{"formula": "BaAgIn4", "sg": "Cmcm", "xc": "r²SCAN", "real part ε1 of the complex permittivity for 633 nm light": -17, "optical dielectric constant (imaginary part, 633 nm)": 18}
{"formula": "Sc4MgIr2Cu", "sg": "R-3m", "xc": "r²SCAN", "real part ε1 of the complex permittivity for 633 nm light": 2.3, "optical dielectric constant (imaginary part, 633 nm)": 12}
{"formula": "TaPd5Cu2", "sg": "I4/mmm", "xc": "r²SCAN", "real part ε1 of the complex permittivity for 633 nm light": -0.40, "optical dielectric constant (imaginary part, 633 nm)": 33}
{"formula": "V5Mn4Fe", "sg": "P4/mmm", "xc": "r²SCAN", "real part ε1 of the complex permittivity for 633 nm light": 6.6, "optical dielectric constant (imaginary part, 633 nm)": 19}
{"formula": "Sc5Pt2Ga5", "sg": "C2/m", "xc": "r²SCAN", "real part ε1 of the complex permittivity for 633 nm light": 1.8, "optical dielectric constant (imaginary part, 633 nm)": 20}
{"formula": "CaSc2Ni2", "sg": "P4/mbm", "xc": "r²SCAN", "real part ε1 of the complex permittivity for 633 nm light": -0.31, "optical dielectric constant (imaginary part, 633 nm)": 17}
{"formula": "Ta5Cu4Si4", "sg": "I4/m", "xc": "r²SCAN", "real part ε1 of the complex permittivity for 633 nm light": 2.6, "optical dielectric constant (imaginary part, 633 nm)": 21}
{"formula": "MgZrCu", "sg": "I4mm", "xc": "r²SCAN", "real part ε1 of the complex permittivity for 633 nm light": 0.39, "optical dielectric constant (imaginary part, 633 nm)": 13}
{"formula": "Sr2Cu3AuGe4", "sg": "P-4m2", "xc": "r²SCAN", "real part ε1 of the complex permittivity for 633 nm light": -8.7, "optical dielectric constant (imaginary part, 633 nm)": 8.5}
{"formula": "LaRh5Ge2", "sg": "Immm", "xc": "r²SCAN", "real part ε1 of the complex permittivity for 633 nm light": -3.0, "optical dielectric constant (imaginary part, 633 nm)": 23}
{"formula": "La4AsP2S", "sg": "Imma", "xc": "r2SCAN+rVV10", "real part ε1 of the complex permittivity for 633 nm light": 8.9, "optical dielectric constant (imaginary part, 633 nm)": 5.3}
{"formula": "CaCu8Zn3", "sg": "P3m1", "xc": "r²SCAN", "real part ε1 of the complex permittivity for 633 nm light": -14, "optical dielectric constant (imaginary part, 633 nm)": 11}
{"formula": "Ca2Au3In4", "sg": "Pnma", "xc": "r²SCAN", "real part ε1 of the complex permittivity for 633 nm light": -5.4, "optical dielectric constant (imaginary part, 633 nm)": 22}
{"formula": "Ti4CP2N", "sg": "P-3m1", "xc": "r²SCAN", "real part ε1 of the complex permittivity for 633 nm light": 5.8, "optical dielectric constant (imaginary part, 633 nm)": 20}
{"formula": "NiAsSe", "sg": "Pca2_1", "xc": "r²SCAN", "real part ε1 of the complex permittivity for 633 nm light": 7.6, "optical dielectric constant (imaginary part, 633 nm)": 21}
{"formula": "La3YAl2", "sg": "Pmc2_1", "xc": "r²SCAN", "real part ε1 of the complex permittivity for 633 nm light": -5.5, "optical dielectric constant (imaginary part, 633 nm)": 24}